GGA-PBEsol predicts that tetragonal PdNiGe (space group P4/nmm) has a heat of formation of -0.51 eV per atom.

GGA-PBEsol gives rhombohedral KLiTa2O6 (space group R32) a harmonic average of the effective mass of holes over crystal directions of 2.216 mₑ.

SevenNet-0 (machine-learned potential) gives rhombohedral Mg6ZnS7 (space group R-3m) a mean atomic volume of 17.6 Å³/atom.

rigid-ion Morse (force field) gives TiSiO4 (space group Cmmm) (-2.25% biaxial strain in the (010) plane) a mean atomic volume of 9.1 Å³/atom.